Simulation summary

We ran MS-PBEl on KCdTlCl6 (P312) and found that its average volume per atom is 32.6 A^3/atom.